Computed values

HSE06-D3(BJ)//r²SCAN+rVV10 gives Hf(NO3)4 adsorbed on a full inhibitor layer of acetic acid (bound by AcOH + OH* → C2H3O2* + H2O; 6.7 per nm²), less one molecule per cell, on amorphous HfO₂ with 6.7 OH/nm² (A = 1.19 nm² per cell) (remark: not checked against measurements; includes a rearrangement of the surface; one patch of a glass that a learned potential made) a ΔE_ads for the molecularly adsorbed state (negative = stable) of -1.52 eV.